compound & symmetry & case & method & remark & result \\
\hline
triclinic Sr$_{2}$Ni$_{3}$Pd$_{3}$Sn & P1, No. 1 & - & r²SCAN+rVV10 & - & volume 18 A^3/atom \\
monoclinic Ag$_{5}$Al$_{7}$ & Pm, No. 6 & neutral Al vacancy defect (site 1 of 5), 24-atom cell & r2SCAN & - & N(E) within ~0.4 eV of E$_{F}$ 0.297 states/eV per atom \\
trigonal AuPd$_{2}$InSn$_{2}$ & P$\bar{3}$m1, No. 164 & - & PET-OMat-S (machine-learned potential) & - & E$_{form}$ -0.3 eV atom⁻¹ \\
orthorhombic Mn$_{2}$Pt$_{6}$Ni & Fmmm, No. 69 & (001)-oriented surface, 11.6 Å film & LDA & not the ground state & magnetization M 0.9 μB per atom \\
tetragonal AgZnPO$_{4}$ (silver zinc phosphate) & I$\bar{4}$, No. 82 & Si atom occupying a P lattice site, 1 in 5 & r2SCAN & - & substitution energy E$_{sub}$ 0.7 eV \\
tetragonal RuGeSi & P4/nmm, No. 129 & (001)-oriented surface, 5.4 Å film & HSE06 & doubtful: it includes the strain energy of another functional's geometry & specific surface energy 1.2 J/m² \\
orthorhombic K$_{2}$AuCoO$_{4}$ & Amm2, No. 38 & (010)-oriented surface, 11.1 Å film & HSE06 & - & computed bandgap energy 3.0 eV \\
tetragonal CaScSb & P4/nmm, No. 129 & neutral Xe interstitial defect, 24-atom cell & PBEsol & - & N(E) within ~0.4 eV of E$_{F}$ 0.955 states/eV per atom \\